DFT results

Compound  Case  Functional  Remark  Thermodynamic transition level ε(0/-1) relative to the 4H-SiC valence band maximum [eV]
interstitial H atom close to the interface between SiO$_2$ and 4H-SiC(11-20)  2.2 Å from interface 1 in a-SiO$_2$, bonded to 1 O for q = +1 and to 1 O for q = -1  TASK  one site in one model; a metastable level in HSE06; the defect moves or rebonds away from this site; the H stays a proton, with its electrons on the stack's own atoms; its depth differs with its charge; the same calculation in HSE06 missed its lab check  1.33